First-principles data

Pd6Au2Zn3Cd (I4mm) by TM → average DOS within approximately ±0.4 eV of the Fermi level 0.256 states/eV per atom
Ta2VCo3 (R-3m) by DFT-LDA → average DOS within approximately ±0.4 eV of the Fermi level 1.117 states/eV per atom
Pd9Al2Cd (P-3m1), in the unit cell of Pd9CdIn2 by HISS → average DOS within approximately ±0.4 eV of the Fermi level 0.534 states/eV per atom
TiNi4 (I4/m) by optB88-vdW → average DOS within approximately ±0.4 eV of the Fermi level 1.221 states/eV per atom
HfNb2Au9 (P-3m1), in the unit cell of Nb2VAu9 by r2SCAN+D3(BJ)-ATM (remark: doubtful: a missing or small moment may come from starting with too little spin, or none) → average DOS within approximately ±0.4 eV of the Fermi level 1.298 states/eV per atom
ZrB (Cmcm) by GGA-PBEsol → average DOS within approximately ±0.4 eV of the Fermi level 0.662 states/eV per atom, highest Γ-point phonon frequency of the simulation cell 647.8 cm⁻¹
HfZrTa2N2 (Imma) by BEEF-vdW → average DOS within approximately ±0.4 eV of the Fermi level 0.474 states/eV per atom, alloy formation enthalpy from the P4/nmm parent compounds ZrTaN and HfTaN 1.552 meV atom⁻¹
TiTaS (P4/nmm) by BEEF-vdW → average DOS within approximately ±0.4 eV of the Fermi level 0.575 states/eV per atom
LiHfSe2 (P-3m1) by rev-vdW-DF2 → average DOS within approximately ±0.4 eV of the Fermi level 0.366 states/eV per atom, highest Γ-point phonon frequency of the simulation cell 329.8 cm⁻¹
Ti2Pt2S3Se5 (Pm), uniaxially strained by +1.5% along [001] by optB88-vdW → average DOS within approximately ±0.4 eV of the Fermi level 0.256 states/eV per atom, energy relative to the unstrained structure 0.190 meV atom⁻¹, applied uniaxial stress (σ > 0 for tension) 0.366 GPa
Zn3N2 (C2/m) by r2SCAN+D4 → average DOS within approximately ±0.4 eV of the Fermi level 0.028 states/eV per atom
Ag2CdPbO4 (I-42m) by GGA-PBEsol → average DOS within approximately ±0.4 eV of the Fermi level 0.436 states/eV per atom
Rb2AgTeH (P4/mmm) by r²SCAN → average DOS within approximately ±0.4 eV of the Fermi level 0.210 states/eV per atom
Ti6CN5 (P-3m1) by mBEEF → average DOS within approximately ±0.4 eV of the Fermi level 0.372 states/eV per atom
IrPb (P6_3/mmc) by GGA-PBEsol → average DOS within approximately ±0.4 eV of the Fermi level 0.617 states/eV per atom, highest Γ-point phonon frequency of the simulation cell 164.7 cm⁻¹
Ta5Co (P4/mmm) by r²SCAN → average DOS within approximately ±0.4 eV of the Fermi level 0.966 states/eV per atom, highest Γ-point phonon frequency of the simulation cell 206.4 cm⁻¹
WRuIrRh (F222) by HSE → average DOS within approximately ±0.4 eV of the Fermi level 0.528 states/eV per atom, highest Γ-point phonon frequency of the simulation cell 236.2 cm⁻¹
Sr3LaFe4C4 (I4mm) by PBEsol+SOC → average DOS within approximately ±0.4 eV of the Fermi level 0.784 states/eV per atom
Co2RhNi3Mg6 (Immm), (001)-plane biaxial strain: +2%, cell clamped out of plane by r2SCAN+SOC → average DOS within approximately ±0.4 eV of the Fermi level 0.689 states/eV per atom, energy relative to the unstrained structure 8.362 meV atom⁻¹, average in-plane stress (tensile positive) 4.656 GPa
Cu10InSn (C2/m) by HSE → average DOS within approximately ±0.4 eV of the Fermi level 0.216 states/eV per atom
Sc2Al2AsS3 (Imm2) by r²SCAN → average DOS within approximately ±0.4 eV of the Fermi level 0.505 states/eV per atom, highest Γ-point phonon frequency of the simulation cell 316.0 cm⁻¹, alloy formation enthalpy from the I4/mmm parent compounds Sc4AsS3 and Al4AsS3 96.38 meV atom⁻¹
Ba3Pt2AuAs3 (R32) by DFT-LDA → average DOS within approximately ±0.4 eV of the Fermi level 0.469 states/eV per atom
B7N6As (R3m) by HSE → average DOS within approximately ±0.4 eV of the Fermi level 0.049 states/eV per atom
La2MnO4 (I4/mmm), under 16 GPa pressure by PBEsol+SOC → average DOS within approximately ±0.4 eV of the Fermi level 0.210 states/eV per atom, maximum spin magnetic moment on a single atom 2.622 μ_B, largest orbital moment magnitude on any atom 0.034 μ_B
NbMoV4 (I-4m2) by r²SCAN → average DOS within approximately ±0.4 eV of the Fermi level 0.772 states/eV per atom, highest Γ-point phonon frequency of the simulation cell 406.1 cm⁻¹, alloy formation enthalpy from the Fd-3m parent compounds NbV2 and MoV2 -32.91 meV atom⁻¹
Ba2NiGe (Cm) by r²SCAN → average DOS within approximately ±0.4 eV of the Fermi level 0.832 states/eV per atom
Ni2PtAg3Bi6 (R-3), (0001) biaxial strain, ε = +1% by OFR2 → average DOS within approximately ±0.4 eV of the Fermi level 0.415 states/eV per atom
Y4Sn3Ge (Cm) by GGA-PBEsol → average DOS within approximately ±0.4 eV of the Fermi level 0.544 states/eV per atom, highest Γ-point phonon frequency of the simulation cell 194.5 cm⁻¹, alloy formation enthalpy from the Cmcm parent compounds YSn and YGe 24.54 meV atom⁻¹
Zr2Ag2AlGa (P-6m2) by HSE12s → average DOS within approximately ±0.4 eV of the Fermi level 0.508 states/eV per atom
MoNb2W3 (P4/mmm) by HSE → average DOS within approximately ±0.4 eV of the Fermi level 0.418 states/eV per atom, highest Γ-point phonon frequency of the simulation cell 273.3 cm⁻¹
Al2NP (Pmm2) by SCAN → average DOS within approximately ±0.4 eV of the Fermi level 0.034 states/eV per atom
Y3SbAsSe (C2) by DFT-LDA → average DOS within approximately ±0.4 eV of the Fermi level 0.297 states/eV per atom, alloy formation enthalpy from the Immm parent compounds Y3Sb2Se and Y3As2Se 16.08 meV atom⁻¹